- Fe2Ge3O12Sr3 (Ia-3d): r2SCAN+U hydrostatic pressure coefficient of the energy gap 13.9 meV/GPa, theoretical dE_g/d ln V -1.89 eV, logarithmic derivative of the magnetic moment with respect to volume 0.00, bulk modulus (K) 136 GPa
- TmNiSb (F-43m): DFT (r2SCAN) (remark: 4f levels left out) hydrostatic pressure coefficient of the energy gap 5.0 meV/GPa, theoretical dE_g/d ln V -0.52 eV, theoretical direct band gap deformation potential ∂E_g,dir/∂ln V -1.89 eV, bulk modulus (K) 104 GPa